With PBEsol, we obtain for ZrTi2Ge (space group Cmcm) a magnetic moment of 0.00 μB per atom. Calculations on CuCa2O3 (space group No. 71) with r²SCAN+U yield a magnetic moment of 0.00 μB per atom.